Calculated properties

With r2SCAN meta-GGA, we obtain for the (210) surface plane of cubic molybdenum (Mo) (Im-3m) (15.5 Å slab, relaxed in the 1×1 cell, cut between atomic planes 0.70 Å apart, for the Mo atom 1.86 Å below the outermost atom) (remark: r2SCAN probably overstates the clean faces' magnetism) an outward relaxation relative to the bulk-terminated position of 0.05 angstrom, a lateral displacement relative to the bulk-terminated position of 0.01 angstrom, a partial charge from Bader analysis of 0.04 e and a closest Mo–Mo separation of 2.574 angstrom.
With r²SCAN with semicore states, we obtain for an O atom (bonded to 3 Ga at 1.88 to 1.93 Å) in amorphous GaZnO_x (Ga/Zn = 2/1) (defect-free, quenched sample 7) (remark: such values missed their lab check; a learned potential made the glass) a ¹⁷O quadrupolar coupling constant C_Q of 5.47 MHz.
With GGA-PBEsol, we obtain for the band of the Si-O stretch of O bonded to Ga and Si (one mode per cell) at the reacting site after the step O-H* + Si(OEt)4 → O-Si(OEt)3* + EtOH on amorphous InGaZnO₄ surface with 6.9 OH groups per nm² (1.2 nm² cell) (remark: one small patch, and a learned potential made the glass; the product may have lower forms) a mean bond distance of the stretching bonds of 1.610 angstrom.
Calculations on substitutional I (I_C) in cubic carbon (C) (Fd-3m) (charge +2, 1 unpaired electron) with HSE06 hybrid DFT (remark: from a small supercell, whose images affect the defect strongly) yield a d_NN(I–C) of 1.89 angstrom, a radial force constant of the shortest I–C pair of 27.6 eV/Å², an I–C distance (2nd to 3rd nearest C atoms) of 1.89 angstrom, a radial force constant k_r between I and each of the 2nd to 3rd closest neighbouring C atoms of 20.9 eV/Å², an I–C distance (4th nearest C atom) of 1.92 angstrom and an I–C stretching force constant for the 4th nearest C atom of 23.5 eV/Å².
With r²SCAN+rVV10, we obtain for a single Ar atom on free-standing single-layer 1H-MoSe₂ with a monovacancy in the upper Se plane (in its physisorption well on the upper side) a computed gap between the highest occupied and lowest unoccupied states at Γ for a sheet supercell of 80 atoms of 1.18 eV.
Calculations on gaseous GaH2(NHtBu) (name: (tert-butylamido)dihydridogallium) with binary-encounter-Bethe (BEB) theory on G0W0 levels//ωB97X-D3(BJ) (remark: this method missed its lab check) yield a σ_max (total electron-impact ionization) of 18.1 Å².
Calculations on an In atom (bonded to 6 O; 3.18 Å from the defect) at an O vacancy holding two H (charge 0; as two H on metals; the missing O was bonded to 4 In; nearest metals In at 1.9 Å, In at 2.1 Å, In at 2.4 Å, In at 2.6 Å and In at 3.4 Å) in amorphous InZnO_x (In/Zn = 2/1) with r2SCAN meta-GGA (remark: such values missed their lab check, which had only other elements; a learned potential made the glass) yield a ¹¹⁵In nuclear quadrupole coupling constant (C_Q) of -142 MHz and an EFG tensor asymmetry of 0.27.
With GGA-PBEsol, we obtain for the band of the antisymmetric Si-N stretch of N bonded to three Si (mixed with the skeletal bend at Si bonded to four N; the lower in wavenumber of 2 such; one mode per cell) at the reacting site after the step SiMe3(NMe2) → SiMe3* + NMe2* on clean β-Si₃N₄(0001) surface (1.5 nm² cell) (remark: the product may have lower forms) a mean bond distance of the stretching bonds of 1.775 angstrom.